DFT results

DFT (r2SCAN) run on BaNiIn2(041) surface in #63, no spin finished: work function = 3.05 eV
DFT (r2SCAN) run on La2NiN3 in Immm, (001) surface finished: work function = 2.57 eV
DFT (r2SCAN) run on β-Nb2N in P-31m, (10-11) surface finished: work function = 3.38 eV
DFT (r2SCAN) run on Na5Ag2Tl5(01-12) surface in #166 finished: work function = 2.76 eV
r²SCAN+rVV10 run on In2Ga(312) surface in #140 finished: work function = 4.10 eV
r²SCAN+rVV10 run on Nb8Fe(012) surface in #69 finished: work function = 3.76 eV
DFT (r2SCAN) run on HfRh3B in Pm-3m, (310) surface finished: work function = 4.48 eV
r²SCAN+rVV10 run on B2 ScAl(210) surface in #221 finished: work function = 3.69 eV
DFT (r2SCAN) run on MgPd2 in Pnma, (001) surface finished: work function = 4.08 eV
r²SCAN+rVV10 run on CaPdIn4(112) surface in #63 finished: work function = 4.01 eV
DFT (r2SCAN) run on ScHf2N3 in P-3m1, (10-13) surface finished: work function = 2.68 eV
DFT (r2SCAN) run on ErZn2 in Imma, (031) surface finished: work function = 3.60 eV
r²SCAN+rVV10 run on Cu2TeS2(001) surface in #12 finished: work function = 3.93 eV
DFT (r2SCAN) run on Li4BaPd2(310) surface in #136 finished: work function = 2.93 eV
DFT (r2SCAN) run on YPd2In(10-10) surface in #194 finished: work function = 3.86 eV
DFT (r2SCAN) run on Ta2Ga(312) surface in #140 finished: work function = 4.34 eV
DFT (r2SCAN) run on Sc4NiAu3 in P4/mmm, (104) surface, no spin finished: work function = 3.65 eV
DFT (r2SCAN) run on CaNi2Sn in Pmma, (001) surface, no spin finished: work function = 3.60 eV
DFT-PBEsol run on Ta5V in Cmmm, (151) surface finished: work function = 4.37 eV
DFT (r2SCAN) run on Sc8RuAg2 in C2/m, (010) surface finished: work function = 3.42 eV
DFT (r2SCAN) run on Hf6CN2(10-10) surface in #162 finished: work function = 3.21 eV
DFT (r2SCAN) run on Zr5N2(100) surface in #15 finished: work function = 2.99 eV
r²SCAN+rVV10 run on LaSnBi(111) surface in #63 finished: work function = 3.79 eV
DFT (r2SCAN) run on Ba3CaGa3(21-30) surface in #194 finished: work function = 2.45 eV
DFT (r2SCAN) run on NiGa5 in I4/mcm, (001) surface, no spin finished: work function = 4.76 eV
DFT (r2SCAN) run on Sc2SbSe(011) surface in #59 finished: work function = 3.24 eV
DFT (r2SCAN) run on La2RuRh4B4(111) surface in #69 finished: work function = 3.11 eV
r²SCAN+rVV10 run on ScRh4In3(100) surface in #139 finished: work function = 4.63 eV
DFT (r2SCAN) run on Y3ZnN(100) surface in #62 finished: work function = 2.58 eV
r²SCAN+rVV10 run on Hf2Si in I4/mcm, (101) surface finished: work function = 3.49 eV
r²SCAN+rVV10 run on Ca7Bi3O2 in I4/mmm, (001) surface finished: work function = 2.21 eV
DFT (r2SCAN) run on Hf2B3(010) surface in #63 finished: work function = 3.97 eV